formula, symmetry, system, functional, remark, result
tetragonal Al2SbAs, P-4m2, "Fe_Al, an ordered alloy", DD-RSH-CAM, may be too deep; this method missed its lab check on levels, "ZPL position for electron capture by a center of charge 0 0.97 eV; Franck–Condon shift for electron capture at charge 0 0.14 eV; avg. phonon energy (e⁻ capture at q = 0) 37 meV; Huang–Rhys factor S (lower bound, electron capture, q = 0) 4.0; classical electron capture barrier for charge state 0 1.16 eV; peak emission energy Eem for electron capture at charge 0 (if radiative) 0.82 eV"
wurtzite cadmium monosulfide, P63mc, Ir_Cd, DD-RSH-CAM, -, "ZPL position for electron capture by a center of charge +1 1.69 eV; Franck–Condon shift for electron capture at charge +1 0.50 eV; avg. phonon energy (e⁻ capture at q = +1) 34 meV; Huang–Rhys factor S (lower bound, electron capture, q = +1) 14.8; classical electron capture barrier for charge state +1 0.72 eV; peak emission energy Eem for electron capture at charge +1 (if radiative) 1.20 eV"
YAl3N4, Cm, "Ce on Al's site, an ordered alloy, on the 2a site with 4 N neighbours at a mean 1.96 Å", DD-RSH-CAM, not checked against measurements, "ZPL position for electron capture by a center of charge +1 2.17 eV; Franck–Condon shift for electron capture at charge +1 0.96 eV; avg. phonon energy (e⁻ capture at q = +1) 78 meV; Huang–Rhys factor S (lower bound, electron capture, q = +1) 12.3; classical electron capture barrier for charge state +1 0.38 eV; peak emission energy Eem for electron capture at charge +1 (if radiative) 1.21 eV"
ferroelectric lithium metaniobate, -, Ag_Nb, DD-RSH-CAM, -, "ZPL energy for hole capture by the -4 charge state 3.49 eV; relaxation energy for hole capture in charge state -4 1.17 eV; mean energy of the phonons coupled to hole capture by a centre of charge -4 75 meV; lower-bound Huang-Rhys factor for capture of a hole by the defect with charge -4 15.7; classical barrier for nonradiative hole capture in charge state -4 1.14 eV; free-to-bound emission peak (radiative hole capture, initial q = -4) 2.32 eV"
MgZnO2, Pmc21, "Au on Zn's site, an ordered alloy", HSE06, -, "ZPL energy for hole capture by the -1 charge state 2.15 eV; relaxation energy for hole capture in charge state -1 0.85 eV; mean energy of the phonons coupled to hole capture by a centre of charge -1 47 meV; classical barrier for nonradiative hole capture in charge state -1 0.49 eV; free-to-bound emission peak (radiative hole capture, initial q = -1) 1.29 eV; luminescence band width at 300 K for capture of a hole by the defect with charge -1 0.56 eV"
cubic Cu2O (red copper oxide), Pn-3m, Nb_Cu, HSE06, -, ZPL position for electron capture by a center of charge +1 1.13 eV; Franck–Condon shift for electron capture at charge +1 0.73 eV
MgZn3Se4, P-43m, "Ag on Mg's site, an ordered alloy", DD-RSH-CAM, this method missed its lab check on levels, "ZPL position for electron capture by a center of charge 0 2.53 eV; Franck–Condon shift for electron capture at charge 0 0.26 eV; avg. phonon energy (e⁻ capture at q = 0) 21 meV; Huang–Rhys factor S (lower bound, electron capture, q = 0) 12.2; classical electron capture barrier for charge state 0 4.99 eV; peak emission energy Eem for electron capture at charge 0 (if radiative) 2.28 eV"
cubic Al3InP4, P-43m, "Ru_In, an ordered alloy", r²SCAN with HSE06 band edges, -, ZPL energy for hole capture by the 0 charge state 1.21 eV; relaxation energy for hole capture in charge state 0 0.21 eV; mean energy of the phonons coupled to hole capture by a centre of charge 0 37 meV; lower-bound Huang-Rhys factor for capture of a hole by the defect with charge 0 5.7; classical barrier for nonradiative hole capture in charge state 0 1.18 eV; luminescence band width at 300 K for capture of a hole by the defect with charge 0 0.26 eV
orthorhombic Sb2Se3, Pnma, "Pd on Sb's site, on the 4c site with 5 Se neighbours at a mean 2.84 Å", r²SCAN+rVV10 with HSE06 band edges, -, "ZPL position for electron capture by a center of charge 0 0.71 eV; Franck–Condon shift for electron capture at charge 0 0.44 eV; avg. phonon energy (e⁻ capture at q = 0) 13 meV; Huang–Rhys factor S (lower bound, electron capture, q = 0) 33.2; classical electron capture barrier for charge state 0 0.04 eV"
ferroelectric LiTaO3, R3c, Rh on Li's site, r²SCAN with HSE06 band edges, -, ZPL energy for hole capture by the 0 charge state 3.73 eV; relaxation energy for hole capture in charge state 0 1.26 eV; mean energy of the phonons coupled to hole capture by a centre of charge 0 56 meV; lower-bound Huang-Rhys factor for capture of a hole by the defect with charge 0 22.4; classical barrier for nonradiative hole capture in charge state 0 1.21 eV; luminescence band width at 300 K for capture of a hole by the defect with charge 0 0.70 eV
zircon-type ZrSiO4, -, Ti_Si, DD-RSH-CAM, this method missed its lab check on levels, "ZPL energy for hole capture by the -1 charge state 6.06 eV; relaxation energy for hole capture in charge state -1 1.32 eV; mean energy of the phonons coupled to hole capture by a centre of charge -1 95 meV; lower-bound Huang-Rhys factor for capture of a hole by the defect with charge -1 14.0; classical barrier for nonradiative hole capture in charge state -1 4.25 eV; free-to-bound emission peak (radiative hole capture, initial q = -1) 4.74 eV"
ferroelectric strontium bismuth tantalum oxide, -, As_Ta, r²SCAN with HSE06 band edges + a polaron self-interaction correction, -, "ZPL position for electron capture by a center of charge +1 2.99 eV; Franck–Condon shift for electron capture at charge +1 1.11 eV; avg. phonon energy (e⁻ capture at q = +1) 55 meV; Huang–Rhys factor S (lower bound, electron capture, q = +1) 20.1; classical electron capture barrier for charge state +1 0.79 eV; emission FWHM at 300 K for electron capture in charge state +1 0.66 eV"
In3AlAs4, P-43m, "Sr on In's site, an ordered alloy", DD-RSH-CAM, a lower state may be missing; a charge may not be stable; this method missed its lab check on levels, ZPL position for electron capture by a center of charge 0 0.82 eV; Franck–Condon shift for electron capture at charge 0 0.19 eV; avg. phonon energy (e⁻ capture at q = 0) 19 meV; classical electron capture barrier for charge state 0 0.51 eV; peak emission energy Eem for electron capture at charge 0 (if radiative) 0.63 eV; emission FWHM at 300 K for electron capture in charge state 0 0.24 eV
tetragonal ZnMgSe2, P-4m2, "As_Se, an ordered alloy", HSE06, not checked against measurements, "ZPL position for electron capture by a center of charge 0 1.72 eV; Franck–Condon shift for electron capture at charge 0 0.55 eV; avg. phonon energy (e⁻ capture at q = 0) 29 meV; Huang–Rhys factor S (lower bound, electron capture, q = 0) 18.6; classical electron capture barrier for charge state 0 0.63 eV; peak emission energy Eem for electron capture at charge 0 (if radiative) 1.18 eV"
zinc-blende BP, F-43m, Gd on B's site, HSE06, not converged with the cell's size, "ZPL position for electron capture by a center of charge +1 1.57 eV; Franck–Condon shift for electron capture at charge +1 0.14 eV; avg. phonon energy (e⁻ capture at q = +1) 52 meV; Huang–Rhys factor S (lower bound, electron capture, q = +1) 2.7; classical electron capture barrier for charge state +1 3.66 eV; peak emission energy Eem for electron capture at charge +1 (if radiative) 1.43 eV"
orthorhombic Si2CN4 (silicon carbodiimide nitride), Aea2, Sn_Si, r²SCAN with HSE06 band edges, may be too deep, ZPL energy for hole capture by the -2 charge state 3.59 eV; relaxation energy for hole capture in charge state -2 1.27 eV; mean energy of the phonons coupled to hole capture by a centre of charge -2 59 meV; lower-bound Huang-Rhys factor for capture of a hole by the defect with charge -2 21.6; classical barrier for nonradiative hole capture in charge state -2 1.05 eV; luminescence band width at 300 K for capture of a hole by the defect with charge -2 0.71 eV
monoclinic Al7BN8, Cm, "Pb_B, an ordered alloy", DD-RSH-CAM, a charge may not be stable; this method missed its lab check on levels, "ZPL energy for hole capture by the 0 charge state 3.43 eV; relaxation energy for hole capture in charge state 0 0.96 eV; mean energy of the phonons coupled to hole capture by a centre of charge 0 72 meV; lower-bound Huang-Rhys factor for capture of a hole by the defect with charge 0 13.3; classical barrier for nonradiative hole capture in charge state 0 1.59 eV; free-to-bound emission peak (radiative hole capture, initial q = 0) 2.47 eV"
rhombohedral perovskite lanthanum aluminium oxide, -, Au_i, DD-RSH-CAM, a lower state may be missing; this method missed its lab check on levels, "ZPL position for electron capture by a center of charge +2 3.61 eV; Franck–Condon shift for electron capture at charge +2 1.53 eV; avg. phonon energy (e⁻ capture at q = +2) 75 meV; Huang–Rhys factor S (lower bound, electron capture, q = +2) 20.6; classical electron capture barrier for charge state +2 0.70 eV; peak emission energy Eem for electron capture at charge +2 (if radiative) 2.07 eV"
2H-MoSe2, P63/mmc, Sc on Mo's site, r²SCAN+rVV10 with HSE06 band edges, this method missed its lab check on levels, ZPL position for electron capture by a center of charge 0 1.05 eV; Franck–Condon shift for electron capture at charge 0 0.03 eV; emission FWHM at 300 K for electron capture in charge state 0 0.09 eV
alpha-quartz germanium(IV) oxide, -, Pd_i, HSE06, a lower state may be missing; this method missed its lab check on levels, ZPL position for electron capture by a center of charge +2 4.09 eV; Franck–Condon shift for electron capture at charge +2 1.60 eV; avg. phonon energy (e⁻ capture at q = +2) 49 meV; classical electron capture barrier for charge state +2 0.97 eV; peak emission energy Eem for electron capture at charge +2 (if radiative) 2.49 eV; emission FWHM at 300 K for electron capture in charge state +2 0.77 eV
cubic Zn7MgSe8, F-43m, "Cr_Mg, an ordered alloy", HSE06, this method missed its lab check on levels, "ZPL position for electron capture by a center of charge +1 1.92 eV; Franck–Condon shift for electron capture at charge +1 0.33 eV; avg. phonon energy (e⁻ capture at q = +1) 25 meV; Huang–Rhys factor S (lower bound, electron capture, q = +1) 13.5; classical electron capture barrier for charge state +1 1.89 eV; peak emission energy Eem for electron capture at charge +1 (if radiative) 1.59 eV"
tetragonal Zn2SnO4 (dizinc stannate), P4122, Ru_Sn, DD-RSH-CAM, -, "ZPL energy for hole capture by the 0 charge state 2.64 eV; relaxation energy for hole capture in charge state 0 0.83 eV; mean energy of the phonons coupled to hole capture by a centre of charge 0 72 meV; lower-bound Huang-Rhys factor for capture of a hole by the defect with charge 0 11.5; classical barrier for nonradiative hole capture in charge state 0 0.99 eV; free-to-bound emission peak (radiative hole capture, initial q = 0) 1.81 eV"
stibnite diantimony trisulfide, -, "As_S, on the 4c site with 3 Sb neighbours at a mean 2.72 Å", r²SCAN+rVV10 with HSE06 band edges, this method missed its lab check on levels, "ZPL position for electron capture by a center of charge 0 1.62 eV; Franck–Condon shift for electron capture at charge 0 0.32 eV; avg. phonon energy (e⁻ capture at q = 0) 20 meV; Huang–Rhys factor S (lower bound, electron capture, q = 0) 15.9; classical electron capture barrier for charge state 0 1.35 eV; emission FWHM at 300 K for electron capture in charge state 0 0.31 eV"
monoclinic WO3 (tungstia), P21/c, "N_O, on the 4e site with 2 W neighbours at a mean 1.97 Å", r²SCAN with HSE06 band edges, this method missed its lab check on levels, "ZPL position for electron capture by a center of charge 0 1.59 eV; Franck–Condon shift for electron capture at charge 0 0.95 eV; avg. phonon energy (e⁻ capture at q = 0) 76 meV; Huang–Rhys factor S (lower bound, electron capture, q = 0) 12.6; classical electron capture barrier for charge state 0 0.11 eV"